Simulation summary

Compound	System	Functional	Remark	Result
isolated Ca atom on substrate-free 1T-TiS2 single layer with a cross-layer S vacancy pair on nearest-neighbour top and bottom sites	-	HSE06+rVV10 on r²SCAN+rVV10 geometries	not checked against measurements; the empty opening is metastable; the highest hop lies on one face, not in the crossing; assumes that the spin changes freely	cross-layer diffusion barrier starting at the landing site 1.49 eV
the reaction MoH2Cp2* → MoH2(cyclo[CCHCHCHCH])(Cp)* + H* on Mo(110) precovered with 6.8 O per nm²	1.75 nm² cell	harmonic transition-state theory on r²SCAN+rVV10//rev-vdW-DF2	the same calculation in rev-vdW-DF2 missed its lab check on clean surfaces' barriers; an adsorbate's ring lies on the surface, and has nearly left its metal; may be too fast, as any rise to the separated fragments isn't counted	base-10 logarithm of the forward reaction rate constant in s⁻¹ at 200 °C 0.8; base-10 logarithm of the forward reaction rate constant in s⁻¹ at 300 °C 3.0; base-10 logarithm of the forward reaction rate constant in s⁻¹ at 400 °C 4.5